Calculated properties

We ran DFT (r2SCAN) on the La-Fe-Ni compound LaFeNi2 [R-3m, rhombohedral] and found that its interband ε2 (3 eV) is 14 and its interband ε2 (5 eV) is 5.8.
When Nb3PdCu [I4mm] is calculated with DFT (r2SCAN), the interband ε2 (0.5 eV) is 72, the interband ε2 (0.75 eV) is 57, the interband ε2 (1 eV) is 40, the interband ε2 (1.25 eV) is 32, the interband ε2 (1.5 eV) is 29 and the interband ε2 (2 eV) is 29.
We ran DFT (r2SCAN) on TiMoB4 [Immm] and found that its interband ε2 (0.5 eV) is 57, its interband ε2 (0.75 eV) is 49, its interband ε2 (1 eV) is 66, its interband ε2 (1.25 eV) is 44, its interband ε2 (1.5 eV) is 29 and its interband ε2 (2 eV) is 19.
We ran DFT (r2SCAN) on the Ta-Mo compound TaMo2 [I4/mmm, tetragonal] and found that its interband ε2 (3 eV) is 25 and its interband ε2 (5 eV) is 20.
When Ba2LaAg6 [P6/mmm] is calculated with DFT (r2SCAN), the interband ε2 (0.5 eV) is 32, the interband ε2 (0.75 eV) is 32, the interband ε2 (1 eV) is 28, the interband ε2 (1.25 eV) is 22, the interband ε2 (1.5 eV) is 16 and the interband ε2 (2 eV) is 12.
We ran DFT (r2SCAN) on the Y-Ag-Sn compound Y3Ag4Sn4 [Immm, orthorhombic] and found that its interband ε2 (0.5 eV) is 35, its interband ε2 (0.75 eV) is 20, its interband ε2 (1 eV) is 16, its interband ε2 (1.25 eV) is 16, its interband ε2 (1.5 eV) is 22 and its interband ε2 (2 eV) is 19.
When Mg5IrAg [P4/mmm] is calculated with DFT (r2SCAN), the interband ε2 (0.5 eV) is 43, the interband ε2 (0.75 eV) is 39, the interband ε2 (1 eV) is 31, the interband ε2 (1.25 eV) is 27, the interband ε2 (1.5 eV) is 22 and the interband ε2 (2 eV) is 12.
We ran DFT (r2SCAN) on PdPtSb2 [P-3m1] and found that its interband ε2 (3 eV) is 8.6 and its interband ε2 (5 eV) is 8.3.
We ran DFT (r2SCAN) on BaCaZn2Ge2 (barium calcium zinc germanide) [P-3m1, trigonal] and found that its interband ε2 (0.5 eV) is 10, its interband ε2 (0.75 eV) is 9.0, its interband ε2 (1 eV) is 7.9, its interband ε2 (1.25 eV) is 11, its interband ε2 (1.5 eV) is 21 and its interband ε2 (2 eV) is 23.
When the Ca-La-Al compound Ca2LaAl9 [R-3m, rhombohedral] is calculated with DFT (r2SCAN), the interband ε2 (3 eV) is 17 and the interband ε2 (5 eV) is 4.7.
We ran DFT (r2SCAN) on Y2Ru4Ge3P [P4mm] and found that its interband ε2 (0.5 eV) is 27, its interband ε2 (0.75 eV) is 29, its interband ε2 (1 eV) is 19, its interband ε2 (1.25 eV) is 12, its interband ε2 (1.5 eV) is 10 and its interband ε2 (2 eV) is 14.
When LaRh3Bi [Imma] is calculated with DFT (r2SCAN), the interband ε2 (3 eV) is 14 and the interband ε2 (5 eV) is 8.3.
We ran DFT (r2SCAN) on the Cu-Ag-Al compound CuAg2Al6 [Immm, orthorhombic] and found that its interband ε2 (3 eV) is 22 and its interband ε2 (5 eV) is 4.2.
When the Zr-Ta-Ru compound ZrTa2Ru [Immm, orthorhombic] is calculated with DFT (r2SCAN), the interband ε2 (3 eV) is 20 and the interband ε2 (5 eV) is 14.
When Hf2TaB6 (hafnium tantalum boride) [P6/mmm, hexagonal] is calculated with DFT (r2SCAN), the interband ε2 (3 eV) is 14 and the interband ε2 (5 eV) is 9.8.
When TiRuRhSb [I-4m2] is calculated with DFT (r2SCAN), the interband ε2 (0.5 eV) is 56, the interband ε2 (0.75 eV) is 30, the interband ε2 (1 eV) is 19, the interband ε2 (1.25 eV) is 26, the interband ε2 (1.5 eV) is 20 and the interband ε2 (2 eV) is 25.
When Mg4PdSn2 [Cmmm] is calculated with DFT (r2SCAN), the interband ε2 (3 eV) is 14 and the interband ε2 (5 eV) is 4.1.
When Ac4Ir2Se [R-3m] is calculated with r²SCAN+rVV10, the interband ε2 (0.5 eV) is 81, the interband ε2 (0.75 eV) is 39, the interband ε2 (1 eV) is 25, the interband ε2 (1.25 eV) is 22, the interband ε2 (1.5 eV) is 22 and the interband ε2 (2 eV) is 10.
When BaMgAgSb2 (barium magnesium silver antimonide) [I-4m2, tetragonal] is calculated with r²SCAN+rVV10, the interband ε2 (3 eV) is 13 and the interband ε2 (5 eV) is 7.6.
When the Sr-Cu-Sn compound Sr3Cu2Sn7 [Cmmm, orthorhombic] is calculated with DFT (r2SCAN), the interband ε2 (0.5 eV) is 111, the interband ε2 (0.75 eV) is 67, the interband ε2 (1 eV) is 40, the interband ε2 (1.25 eV) is 30, the interband ε2 (1.5 eV) is 22 and the interband ε2 (2 eV) is 17.
We ran DFT (r2SCAN) on the La-Sc-Zn compound LaScZn10 [Pmmm, orthorhombic] and found that its interband ε2 (3 eV) is 15 and its interband ε2 (5 eV) is 7.3.
When SrCa2Ge4 [Immm] is calculated with DFT (r2SCAN), the interband ε2 (3 eV) is 15 and the interband ε2 (5 eV) is 6.8.
When TiVW14 [Cmmm] is calculated with DFT (r2SCAN), the interband ε2 (3 eV) is 20 and the interband ε2 (5 eV) is 22.
We ran DFT (r2SCAN) on the Hf-Cu-Ga compound Hf2CuGa3 [Cm, monoclinic] and found that its interband ε2 (0.5 eV) is 49, its interband ε2 (0.75 eV) is 36, its interband ε2 (1 eV) is 33, its interband ε2 (1.25 eV) is 23, its interband ε2 (1.5 eV) is 21 and its interband ε2 (2 eV) is 17.